According to DFT (PBEsol), the band of the W-O stretch of OH bonded to Ga and W (one mode per cell) at the reacting site after the step O-WF5* + H2O → O-WF4(OH)* + HF (earlier: WF6 binds at O-H and loses F as HF) on amorphous InGaZnO4 with 6.9 OH per nm² (1.2 nm² cell) (remark: one small patch, and a learned potential made the glass; the product may have lower forms) has a mean length of the bonds involved in the stretch of 2.091 Å. According to r²SCAN+rVV10, the band of the Ru-F stretch of F bonded to Mo and Ru (mixed with the antisymmetric Mo-F stretch of F bonded to Mo and Ru; 3 modes per cell) at the reacting site after the step MoF6 → MoF5* + F* on bare Ru(0001) (1.0 nm² cell) (remark: the product may have lower forms) has a mean length of the bonds involved in the stretch of 2.174 Å, a bond-projected interatomic force constant in Cartesian coordinates of 3.4 eV/Å² and an assigned motion's contribution to the vibrational band of 47 %.